DFT results

## tetragonal B₂Co₃Fe₃Te (P4₂/mcm)
r²SCAN results
shear modulus G: 72 GPa
Young's modulus E: 183 GPa